Simulation summary

1T-VSe2 (P-3m1), P substituting for Se, 1 in 18 / HSEsol / total spin moment per cell: 9.002 μB / highest spin moment of any atom: 1.422 μB
BaZnP (C2/m) / DFT (PBEsol) (remark: without LO-TO splitting) / maximum zone-center phonon frequency (no LO-TO splitting): 289 1/cm
Ga2S2Te (I41md), Co substituting for Ga, 1 in 16 / DFT (r2SCAN) / total spin moment per cell: 2 μB / highest spin moment of any atom: 2.130 μB
MgPb₂S₂Se (No. 156) / PET-OMat-S (machine-learned potential) / mean atomic volume: 24.9 A^3/atom
Ti₃TaN (No. 221), point defect V_Ta×, 40-atom simulation cell / DFT (PBEsol) / DOS within ~0.4 eV of EF: 0.750 states/eV per atom
GdPdSb (No. 186), (101̄0) surface plane, 15.8 Å thick / DFT (PBEsol) / net magnetization: 2.34 μ_B/atom
Zr2ZnN (Cmcm), (100) surface, 8.1 Å film / HISS / workfunction: 3.08 eV
Ag4ZnIn2 (C2/m), (100) surface, 17.4 Å film / DFT (PBEsol) (remark: doubtful) / workfunction: 4.10 eV